At the hybrid DFT (HSE06) level, trigonal Fe3CoPdNi in P3m1 shows an electronic density of states near the Fermi level (within about 0.2 eV) of 0.414 states/eV per atom, an electron spin polarization in an energy window around EF of -49.38 % and a maximum local spin moment of 3.200 μB.

At the DFT (r2SCAN) level, cubic yttrium monobismuthide (YBi) in Pm-3m shows an E_form of -0.75 eV atom⁻¹. In experiments on YBi (NaCl type, Fm-3m), the formation enthalpy is -44 kcal/mol, or -0.954 eV/atom.